[r2SCAN+rVV10] F2 adsorbed on α-cristobalite SiO2(101) with 4.9 Si-CH3 per nm², coverage 0.61 per nm², intact (remark: at best metastable, as a reacted form is lower in r2SCAN+rVV10): shortest nonbonded distance from adsorbate F to surface O = 2.34 Å, largest change in F-F bond length on adsorption = 0.030 Å